crystal	symmetry	functional	remark	result
LiGaI4 (lithium tetraiodogallate)	P-4m2, No. 115	PBE+D3(BJ)	-	volume 33.8 Å³/atom
hafnium titanium vanadium oxide HfTi2VO8	P2/m, No. 10	r2SCAN	doubtful: it includes the strain energy of another functional's geometry	energy of formation -3.28 eV/atom